r2SCAN on r2SCAN+rVV10 geometries predicts that a surface Ru atom (bonded to O and 9 Ru, and to 2 C and Co of the adsorbate; 1.0 Å below the adsorbate-free surface's top heavy atom; one of 3 alike) beside intact adsorbed Co(CO)3(NO) on Ru(0001)-(2×2) with 0.25 ML of O in hcp sites (θ = 0.99 nm⁻²) has a Ru Bader charge (ground state) of 0.37 e and a Bader charge of Ru with the core hole (hole charge included) of 0.04 e.